First-principles data

SrTe₃ [P4̄2₁m, No. 113], (100) surface plane, 3.9 Å film by HISS -> calculated band gap 1.53 eV
Y₄AlCl₅ [C2/m, No. 12] by HISS -> calculated band gap 0.00 eV
ordered Ba₀.₅Sr₀.₅O [Cmmm, No. 65] by GGA-PBEsol -> calculated band gap 1.83 eV
MgZrRh [Pnma], (001) surface, 4.1 Å film by r2SCAN+rVV10 -> calculated band gap 0.00 eV
TaHf₂S₄TeSe [Cm, No. 8] by HSE06+D3(BJ) -> calculated band gap 0.00 eV
ordered GeSe₀.₅Te₀.₅ [R3m, No. 160], (112̄0) surface plane, 4.1 Å film by DFT-LDA -> calculated band gap 0.87 eV
Ti₄NiGaN₂ [P6̄m2, No. 187] by DFT-LDA -> calculated band gap 0.00 eV
Zr₄Ti₄Cu₃Ag [I4mm, No. 107] by r²SCAN -> calculated band gap 0.00 eV
Sr₅Sn₂, (001) film, about 8 Å thick, with Al for the outermost Sn by HSE -> calculated band gap 0.00 eV
AgAl [C2/m, No. 12], (100) surface plane, 4.1 Å film by HSE -> calculated band gap 0.00 eV
LaFeSi₃ [I4mm, No. 107] by HISS -> calculated band gap 0.00 eV
Pd8Ag, (100) film, about 8 Å thick ({110} on the underlying cubic axes), with Pt for the outermost Pd by DFT-LDA -> calculated band gap 0.00 eV
TaNbC2 [I41/amd], (001) surface, 6.7 Å film by HSE -> calculated band gap 0.00 eV
ordered In₀.₂₅Al₀.₇₅P [Cm, No. 8], (010) surface plane, 9.8 Å film by HISS -> calculated band gap 2.74 eV
InAl4P2As3 [Imm2], (100) surface, 6.0 Å film by TASK -> calculated band gap 0.69 eV
rock salt uranium arsenide by HISS -> calculated band gap 0.00 eV; vs measured: band gap = 0 eV (a metal, no gap)